Computed values

Within HISS, one N atom replacing one O atom in a-InGaZnO4 cooled at a rate of 3 K ps⁻¹ (O site with d(O–Zn) = 1.98 Å and d(O–In) = 2.15, 2.17, 2.19 Å in the defect-free cell) (remark: a learned potential made the glass; not checked against measurements, and a related check on crystals missed; a single hole may be bound too weakly; one site in one model) is found to have an Ec − ε(+/0) of 1.60 eV, an Ec − ε(0/-) of 1.31 eV, an ε(+/0) − Ev of 1.96 eV and an ε(0/-) − Ev of 2.25 eV. Within HSE06 hybrid DFT, interstitial O in a non-crystalline In-Ga-Zn mixed oxide (In:Ga:Zn = 1:3:2 by moles of metal) (site hosting a peroxide anion at net defect charge 0, cation–O distances 1.87 Å (Ga) and 2.03 Å (Zn) for one atom, 2.13 Å (Zn) and 2.20 Å (In) for the other) (remark: a learned potential made the glass; not checked against measurements, and a related check on crystals missed; a single hole may be bound too weakly; one site in one model) is found to have an Ec − ε(-/2-) of 1.47 eV and an ε(-/2-) − Ev of 1.34 eV. Within HISS, the N-for-O substitution in amorphous Ga-Zn oxide with 2 Ga to every 1 Zn (O site, originally CN = 3 with r(O–Ga) = 1.87, 1.90, 1.94 Å) (remark: a learned potential made the glass; not checked against measurements, and a related check on crystals missed; a single hole may be bound too weakly; one site in one model) is found to have an Ec − ε(+/0) of 2.60 eV, an Ec − ε(0/-) of 1.86 eV, an ε(+/0) − Ev of 1.64 eV and an ε(0/-) − Ev of 2.38 eV. Within HISS, a-InGaZnO (In:Ga:Zn = 1:4:1) with one O atom replaced by F (first shell of the O site before the defect is introduced: Ga at 1.82 Å, Zn at 1.96 Å, In at 2.08 Å) (remark: a learned potential made the glass; not checked against measurements; one site in one model) is found to have an Ec − ε(+/-) of -0.14 eV. the Cl-for-O substitution in amorphous In-Zn oxide with 1 In to every 1 Zn (O site, original bond lengths Zn–O 1.96 Å, In–O 2.09 Å, In–O 2.14 Å, Zn–O 2.22 Å) was studied in r2SCAN meta-GGA (remark: a learned potential made the glass; not checked against measurements; one site in one model; in a larger cell the conduction band may take its electrons; includes a lasting rearrangement of the glass), where its Ec − ε(+/-) equals -1.32 eV. N on O's site in amorphous In-Ga-Zn oxide (In:Ga:Zn = 1:2:1) (at an O site originally bonded to Ga at 1.84 Å, Zn at 1.92 Å, In at 2.10 Å) was studied in HISS (remark: a learned potential made the glass; not checked against measurements, and a related check on crystals missed; a single hole may be bound too weakly; one site in one model; includes a lasting rearrangement of the glass), where its Ec − ε(0/-) equals 0.87 eV and its ε(0/-) − Ev equals 2.90 eV. Within DD-PBE0, a-InGaZnO (In:Ga:Zn = 2:3:1) with one O atom replaced by F (averaged over sites) (remark: a learned potential made the glass; not checked against measurements; some of its traps are shallow in r2SCAN, and may ionise in a larger cell) is found to have an Ec − ε(+/-) of -0.24 eV. a-InGaZnO (In:Ga:Zn = 3:1:2) with one O atom replaced by F (O site with d(O–Ga) = 1.95 Å and d(O–In) = 2.08, 2.19, 2.27 Å in the defect-free cell) was studied in HISS (remark: a learned potential made the glass; not checked against measurements; one site in one model), where its Ec − ε(+/-) equals 0.11 eV. F on O's site in amorphous In-Ga-Zn oxide (In:Ga:Zn = 2:2:1) (at an O site originally bonded to Ga at 1.86 Å, In at 2.09 Å, In at 2.23 Å) was studied in DD-PBE0 (remark: a learned potential made the glass; not checked against measurements; one site in one model), where its Ec − ε(+/-) equals -0.31 eV. Within HSE06 hybrid DFT, a-InGaZnO (In:Ga:Zn = 3:2:1) with one O atom replaced by F (oxygen site, original nearest neighbors: Zn 2.01 Å, In 2.04 Å, In 2.10 Å) (remark: a learned potential made the glass; not checked against measurements; one site in one model) is found to have an Ec − ε(+/-) of -0.70 eV. interstitial H in non-crystalline In-Zn oxide of metal ratio In:Zn = 1:3 (153-atom supercell, sample 2) was studied in DD-PBE0 (remark: a learned potential made the glass; not checked against measurements), where its energy below the CB edge at which the formation energies of the most stable +1 site and the most stable -1 site cross (hydride only for charge -1) equals -0.93 eV and its EC − ε(+1/-1) with each charge state at its lowest-energy site equals -0.66 eV. a +2 charged peroxide defect (self-trapped holes) in amorphous Ga2O3 (on atoms within a few Å of an O site at the top of the valence band, originally bonded to Ga at 1.84 Å, Ga at 1.90 Å) was studied in HSE06 hybrid DFT (remark: a learned potential made the glass; not checked against measurements, and a related check on crystals missed; one site in one model; includes a lasting rearrangement of the glass), where its Ec − ε(2+/0) equals 2.38 eV and its ε(2+/0) − Ev equals 1.05 eV. Within DD-PBE0, an O vacancy in amorphous In-Ga-Zn oxide (In:Ga:Zn = 2:1:1) (171-atom sample no. 8) (remark: a learned potential made the glass; not checked against measurements) is found to have an EC − ε(+2/0) with each charge state at its lowest-energy site of 0.03 eV. a single O2 molecule in an interstitial position in amorphous In2O3 (at a site next to a void, relaxing in charge state 0 to triplet O2 with one O–In bond of 2.50 Å and the other O not bonded to any metal) was studied in HISS (remark: a learned potential made the glass; not checked against measurements, and a related check on crystals missed; one site in one model; includes a lasting rearrangement of the glass), where its Ec − ε(0/2-) equals 1.04 eV and its Ec − ε(-/2-) equals 0.62 eV. a-InGaZnO (In:Ga:Zn = 1:1:4) with one O atom replaced by N (averaged over sites) was studied in HISS (remark: a learned potential made the glass; not checked against measurements, and a related check on crystals missed; a single hole may be bound too weakly), where its Ec − ε(+/0) equals 1.45 eV, its Ec − ε(0/-) equals 0.93 eV, its ε(+/0) − Ev equals 1.81 eV and its ε(0/-) − Ev equals 2.33 eV. interstitial O in non-crystalline In-Ga oxide of metal ratio In:Ga = 2:1 (site relaxing to an O–O peroxide dimer in the 0 charge state, with neighbors Ga at 2.07 Å and In at 2.31 and 2.55 Å on one end, In at 2.14 and 2.19 Å on the other) was studied in r2SCAN meta-GGA (remark: a learned potential made the glass; not checked against measurements, and a related check on crystals missed; the RPA puts such levels lower in energy; one site in one model), where its Ec − ε(0/2-) equals 0.55 eV. Within r2SCAN meta-GGA, the N-for-O substitution in amorphous In-Ga oxide with 1 In to every 5 Ga (at an O site with original bond lengths of 1.82 and 1.85 Å (Ga–O) and 2.13 Å (In–O)) (remark: a learned potential made the glass; not checked against measurements, and a related check on crystals missed; the RPA puts such levels lower in energy; one site in one model) is found to have an Ec − ε(+/-) of 1.09 eV. a-InGaZnO (In:Ga:Zn = 2:1:3) with one O atom replaced by N (averaged over sites) was studied in r2SCAN meta-GGA (remark: a learned potential made the glass; not checked against measurements, and a related check on crystals missed; a single hole may be bound too weakly), where its Ec − ε(+/0) equals 0.53 eV, its Ec − ε(0/-) equals 0.27 eV, its ε(+/0) − Ev equals 0.55 eV and its ε(0/-) − Ev equals 0.81 eV. Within DD-PBE0, the F-for-O substitution in amorphous In-Zn oxide with 5 In to every 1 Zn (at an O site with original bond lengths of 1.86 and 1.98 Å (Zn–O) and 2.04 Å (In–O)) (remark: a learned potential made the glass; not checked against measurements; one site in one model; the ion has left its site, so it's more like an interstitial near a neutral vacancy; includes a lasting rearrangement of the glass) is found to have an Ec − ε(+/-) of -0.44 eV. Within HISS, oxygen vacancy in amorphous mixed Ga–Zn oxide, metal ratio Ga:Zn = 5:1 (174-atom supercell, sample 1) (remark: a learned potential made the glass; not checked against measurements; corrected for the glass's own relaxation) is found to have an EC − ε(+2/0) with each charge state at its lowest-energy site of 0.48 eV. Within HSE06 hybrid DFT, a-InGaZnO (In:Ga:Zn = 3:1:1) with one O atom replaced by F (site: O, original neighbors: Zn 1.96 Å, Zn 2.06 Å, In 2.08 Å, Zn 2.14 Å) (remark: a learned potential made the glass; not checked against measurements; one site in one model; the ion has left its site, so it's more like an interstitial near a neutral vacancy) is found to have an Ec − ε(+/-) of -0.83 eV. interstitial H in amorphous In-Sn-Zn oxide (In:Sn:Zn = 3:1:2) (145-atom sample no. 4) was studied in HISS (remark: a learned potential made the glass; not checked against measurements), where its energy below the CB edge at which the formation energies of the most stable +1 site and the most stable -1 site cross (hydride only for charge -1) equals -0.80 eV and its EC − ε(+1/-1) with each charge state at its lowest-energy site equals -0.27 eV. oxygen vacancy in amorphous mixed In–Zn oxide, metal ratio In:Zn = 2:1 (average over 7 sites, each O site surrounded by 3 In + 1 Zn) was studied in HSE06 hybrid DFT (remark: a learned potential made the glass; not checked against measurements; the RPA puts such levels lower in energy; leaves out sites that trap nothing; some of its traps are shallow in r2SCAN, and may ionise in a larger cell), where its Ec − ε(2+/0) equals -0.77 eV and its thermodynamic transition level ε(+2/0) measured downwards from the CBM, after any downhill hop in each charge state equals -0.89 eV. Within r2SCAN meta-GGA, interstitial O in non-crystalline Ga-Zn oxide of metal ratio Ga:Zn = 1:5 (peroxo species when q = 0, r(O–Zn) = 1.93, 2.08 Å and, for the partner atom, r(O′–Zn) = 1.94, 1.98 Å) (remark: a learned potential made the glass; not checked against measurements, and a related check on crystals missed; a single hole may be bound too weakly; one site in one model; a lower form of another sort isn't counted) is found to have an Ec − ε(0/-) of 0.50 eV and an ε(0/-) − Ev of 0.82 eV.